| Formula | Symmetry | Case | Method | Remark | Work function [eV] |
|---|---|---|---|---|---|
| Co3Fe | Pm-3m | (111) surface, 6.0 Å film | LDA | - | 4.27 |
| Nb2As3P | - | (010) film, about 8 Å thick (on the ordered crystal's own axes), with Bi for the outermost As | r2SCAN | - | 4.25 |
| 2H-niobium disulphide | #194 | two-dimensional crystal, 4 ML | LDA | - | 6.37 |
| LaIn3 | - | (111) film, about 8 Å thick, with Cd for the outermost In | rev-vdW-DF2 | - | 3.29 |
| K2Au3 | Immm | (100) surface, 4.8 Å film | PBEsol | - | 3.55 |
| PdNiBi$_{2}$ | #164 | (11$\bar{2}$0) facet, 4.3 Å thick film | PBEsol | - | 3.78 |
| PtNiAl$_{2}$ | #139 | (1 0 0) facet, 4.1 Å thick film | PBEsol | - | 4.85 |
| HfZr$_{2}$N$_{3}$ | #12 | (0 1 0) facet, 4.8 Å thick film | optB88-vdW | - | 3.72 |
| InTeI | - | Sb-for-Te substitution (SbTe) in a sheet, 25% Sb-doped | PBE | doubtful | 5.58 |
| Hf | - | (11-20) film, about 10 Å thick, with Nb for the outermost Hf | PBE | - | 3.90 |
| PtCu$_{2}$ | #11 | (0 1 0) facet, 6.8 Å thick film | r2SCAN | - | 4.58 |
| Ta$_{3}$MoCo$_{2}$ | #42 | (1 1 0) facet, 6.4 Å thick film | PBEsol | - | 4.50 |
| NiPt | #187 | (11$\bar{2}$0) facet, 8.0 Å thick film | r2SCAN | - | 4.88 |
| TiV$_{3}$O$_{8}$ | #71 | (0 0 1) facet, 9.8 Å thick film | PBEsol | - | 5.41 |
| RuC$_{2}$ | #59 | (1 0 0) facet, 3.8 Å thick film | r2SCAN+rVV10 | - | 4.81 |
| titanium monosilicide | #65 | (1 0 0) facet, 3.6 Å thick film | LDA | - | 3.98 |